Simulation summary

Calculations on C10H4N2S2 (space group P-1) (at 4 GPa) with HSE06+D3(BJ) yield a calculated band gap of 2.03 eV.
Calculations on silicon carbide (space group P3m1) with revTPSS yield a calculated smallest direct gap of 2.693 eV. When SiC (cubic, F-43m) is measured, the smallest direct gap is 6.0 eV (300 K).
With WC, we obtain for Pb2Hg6Se4Te3S (space group Fmm2) (on the lattice of Pb2Cd6Se4Te3S) a calculated band gap of 0.36 eV.
Calculations on Zr5Se4 (space group I4/m) (-2% uniaxial strain along [110]) with PBEsol yield a density of states within about 0.2 eV of the Fermi level of 0.609 states/eV per atom, an energy relative to the unstrained cell of 2.499 meV/atom and a uniaxial stress, positive in tension of -1.819 GPa.